First-principles data

r2SCAN+rVV10 run on clean Rh(111), band of the symmetric C-H stretch of CH3 bonded to Si (3 modes per cell) at the reacting site after the step SiMe3(NMe2) → SiMe3* + NMe2*, 1.0 nm² cell (remark: such values missed their lab check in r2SCAN+rVV10; the product may have lower forms) finished: intensity-weighted centroid of the harmonic frequencies = 2976 cm^-1, band position with Morse anharmonic correction = 2845 cm^-1, harmonic wavenumber after deuteration (H → D) = 2136 cm^-1
PBEsol on r2SCAN geometries run on Nb substituting for W in amorphous W64B20N16, mean over sites (remark: not checked against measurements; a learned potential made the glass) finished: substitutional energy with respect to bulk niobium and bulk tungsten = -0.47 eV
r2SCAN on HSE06 geometries run on α-Al2O3 in R-3c, Zn on Al's site next to Zn on Al's site, charge 0, spin 1, about Ci symmetry, nucleus: O with 3 Al at 1.83 to 1.97 Å and 1 Zn at 2.10 Å, 2.61 Å from the atom with the most spin, mean of 2 alike (remark: HSE06, which gave the structure, may spread the hole too far; in a test radical the isotropic part was over 25% off the all-electron value) finished: ¹⁷O isotropic hyperfine coupling constant = -4.88 MHz, uniaxial hyperfine constant b of the oxygen-17 nucleus (A∥ = a + 2b) = -5.51 MHz
DFT-r2SCAN run on diamond-cubic Ge in Fd-3m, S on Ge's site next to S on Ge's site, in its lowest form at each charge finished: lowest eigenvalue of the elastic dipole tensor in charge state +2, with the Fermi level at the VBM (positive for lattice expansion) = -3.1 eV, intermediate principal double-force moment of the defect (elastic dipole, positive = expansive), charge +2, Fermi level at the top of the valence band = -3.1 eV, most positive principal value of the elastic dipole tensor for charge state +2, Fermi level pinned at the VBM (positive for an expansive defect) = 14.3 eV